{"compound": "tetragonal iron hemiboride (Fe2B)", "space_group": "I4/mcm, no. 140", "system": "C_B defect, 25% C doping", "method": "GGA-PBEsol", "DOS within ~0.4 eV of E_F [states/eV per atom]": 0.867, "spin polarization near E_F [%]": -11.72, "total spin moment per cell [Bohr magnetons]": 13.46, "highest spin magnetic moment among all atomic sites [Bohr magnetons]": 1.763}
{"compound": "R8 Ge", "space_group": "R-3", "system": "Mn substituting for Ge (site 1 of 2), under +2.4% of biaxial strain in the (0001) plane, 12.5% Mn", "method": "optB88-vdW", "DOS within ~0.4 eV of E_F [states/eV per atom]": 0.465, "spin polarization near E_F [%]": -19.42, "total spin moment per cell [Bohr magnetons]": 0.521, "highest spin magnetic moment among all atomic sites [Bohr magnetons]": 0.558}
{"compound": "trigonal Si3CGe2", "space_group": "P3m1, no. 156", "system": "neutral Ge_Si defect (next to 3 C and 1 Ge), 24-atom supercell", "method": "DFT-LDA", "DOS within ~0.4 eV of E_F [states/eV per atom]": 0.134}
{"compound": "A15 trivanadium silicide", "space_group": "Pm-3n, no. 223", "system": "neutral Va_Si defect, 32-atom supercell", "method": "GGA-PBE", "remark": "doubtful: the average over energy may be far from the value at the Fermi level itself, and can even change the other way", "DOS within ~0.4 eV of E_F [states/eV per atom]": 1.277}
{"compound": "monoclinic PbSi4Ge5", "space_group": "Cm, no. 8", "method": "DFT-LDA", "DOS within ~0.4 eV of E_F [states/eV per atom]": 0.128}
{"compound": "rhombohedral SrCu4As2", "space_group": "R-3m, no. 166", "system": "Se_As defect, sublattice concentration 1/8", "method": "optB88-vdW", "DOS within ~0.4 eV of E_F [states/eV per atom]": 0.208}
{"compound": "MoVS4", "space_group": "P-3m1", "system": "Br substituting for S (site 4 of 4), 4.17% Br", "method": "PBE+D3(BJ)", "DOS within ~0.4 eV of E_F [states/eV per atom]": 0.393, "spin polarization near E_F [%]": -8.72, "total spin moment per cell [Bohr magnetons]": 3.744, "highest spin magnetic moment among all atomic sites [Bohr magnetons]": 0.625}
{"compound": "orthorhombic NbW2MoSi8", "space_group": "Cmmm, no. 65", "method": "GGA-PBEsol", "remark": "doubtful: the average over energy may be far from the value at the Fermi level itself, and can even change the other way", "DOS within ~0.4 eV of E_F [states/eV per atom]": 0.235}